DFT results

We ran HSE06 hybrid DFT on P on Si's site with added H near the interface of SiO2 on Si(001) (model 3) (0.3 Å into the Si from interface 1) (remark: one site in one model; the passivant doesn't stay bonded at the defect) and found that its net spin moment (charge state 0) is 0.00 μB.
We ran RPBE//rev-vdW-DF2 on the reaction Al(CH3CH(CH2)CH3)3* → Al(CH3CH(CH2)CH3)2* + CH3CH(CH2)CH3* on Al/Sc-terminated Al3Sc(111) precovered with 2.5 (Cp) per nm² (2.03 nm² surface supercell) (remark: the surface itself rearranges; it binds differently on the clean surface) and found that its energy of the transition state less that on the clean surface, both relative to the gas is 1.65 eV.
When an O atom (bonded to C; O-C 1.13 Å) of intact adsorbed Mo(CO)6 on beta-Si₃N₄ (0001) (clean surface) (surface coverage 0.67 nm⁻²) is calculated with r2SCAN ΔSCF on r2SCAN+rVV10 geometries (remark: not checked against measurements; the surface is metastable, as it has a lower form; at best metastable, as a reacted form is lower), the initial-state part of the O 1s shift (relative to O bonded to C in gaseous hexacarbonylmolybdenum) is 0.90 eV.
We ran RPBE//r2SCAN+rVV10 on the etch step (*Ge)(*GeH)Ge(OH)2 + H2O(g) + NH3(g) → (*Ge)Ge(OH)3 + *GeH2 + NH3(g) (H2O breaking the Ge-Ge chain bond, with NH3 as the proton's relay; once the site has reacted with 1 H2O) on hydrogen-terminated germanium (110) with one Ge-H bond per top-layer atom (1.36 nm² supercell) (remark: not checked against measurements) and found that its co-adsorption energy of both molecules before reaction (negative if bound) is -0.37 eV, its reaction energy (from the separated reactants to the separated products) is 1.11 eV, its reaction energy (from the separated reactants to the adsorbed products, before desorption) is 1.16 eV and its desorption energy of the gaseous product is -0.05 eV.
We ran HSE06 ΔSCF on r2SCAN geometries on Fᵢ-Sr_Hf in monoclinic HfO₂ (P2₁/c) (charge -3, atom: Sr with 7 O at 2.31 to 2.52 Å and 1 F at 2.48 Å, part of the defect) (remark: such values missed their lab check, which had only other elements) and found that its core-level Sr 3d binding-energy shift (relative to Sr on Hf's site at charge -2) is 0.10 eV.
When Si3H8 adsorbed on Si-terminated MnP-type RhSi(011) (axes b < a < c) precovered with 4.4 PF3 per nm² (1.58 nm² cell) is calculated with RPBE//rev-vdW-DF2 (remark: the same calculation in rev-vdW-DF2 missed its lab check on clean surfaces; it may split as it lands; an adsorbed state may be short-lived; it binds differently on the clean surface), the change in adsorption energy from the clean surface (positive if weaker) is 0.02 eV.
We ran LAK ΔSCF on r2SCAN geometries on an In atom (neighbours O at 2.07, 2.13, 2.20 and 2.21 Å; H at 1.83 Å; nearest metal Ga at 2.94 Å; 1.83 Å from the defect) at interstitial H (charge -1; as H on metal; nearest metals In at 1.8 Å, In at 2.0 Å, Zn at 2.4 Å, Zn at 2.7 Å and In at 3.2 Å) in amorphous In-Ga-Zn oxide (In:Ga:Zn = 2:1:2) (remark: not checked against measurements; a learned potential made the glass; usually not the lowest form at this charge; without the cell's charged background, about 0.2 eV higher per unit of positive charge) and found that its core-level In 3d binding-energy shift (relative to its element's mean in the defect-free film) is -0.01 eV.
When Mo(C₆H₆)₂* → Mo(C₆H₆)* + C₆H₆* on CO-precovered Mo(110) (9.1 CO/nm²) (1.75 nm² surface supercell) is calculated with harmonic transition-state theory on optB88-vdW//rev-vdW-DF2 (remark: the same calculation in rev-vdW-DF2 missed its lab check on clean surfaces' barriers; the barrier may be too high, as the path starts above the reactants' lowest state; the path may rise further; any barrier to entering the layer is left out; only an estimate, as no saddle converged; may be too fast, as any rise to the separated fragments isn't counted), the log10 of the reaction probability per collision from the gas (300 °C, if the layer doesn't block it) is 0.0.